{"compound": "isolated Cr⁰–Ir⁰ atom pair", "system": "lowest state identified, atoms colliding head-on, vs. initial relative kinetic energy", "method": "scalar-relativistic PBE0", "remark": "not checked against measurements; lacks spin-orbit coupling, which matters here", "distance of closest approach (at 1 eV) [Å]": 1.675, "distance of closest approach (at 3 eV) [Å]": 1.594, "distance of closest approach (at 10 eV) [Å]": 1.450, "distance of closest approach (at 30 eV) [Å]": 1.277, "distance of closest approach (at 100 eV) [Å]": 1.058}
{"compound": "Ta4N5", "space_group": "I4/m", "system": "Ag solute, Δμ_i ≤ 0 and vacancy E_f ≥ 0 as the only bounds on the rich limits, no limits from other compounds", "method": "optB86b-vdW on r2SCAN geometries", "remark": "not checked against measurements; this route is in doubt", "equilibrium activation energy of diffusion as an interstitial, from its most stable site (Ta-rich) [eV]": 5.84, "equilibrium activation energy of diffusion as an interstitial, from its most stable site (N-rich) [eV]": 5.71}
{"compound": "bare non-crystalline InGaZnO4", "system": "surface O atom (bonded to Ga and 2 Zn; 2.6 Å below the adsorbate-free surface's top heavy atom) beside intact adsorbed Ru(EtCp)2, surface coverage 0.86 nm⁻²", "method": "r2SCAN+rVV10", "remark": "one small patch, and a learned potential made the glass; a bond of the surface opens", "bond length O-Ga [Å]": 1.81, "shortest bond length O-Zn [Å]": 1.96, "longest bond length O-Zn [Å]": 2.03}
{"compound": "one boron atom incorporated on the scandium sublattice in the outermost plane of the scandium-terminated (010) face of ScSi", "system": "axes c < a < b, B relaxes off the site", "method": "BEEF-vdW on rescaled rev-vdW-DF2 geometries", "remark": "the same calculation in rev-vdW-DF2 missed its lab check on pure metals; reference state: run without spin, though it may be magnetic", "segregation energy (from the like site 4.8 Å deep, negative if this site is favored) [eV]": -0.66}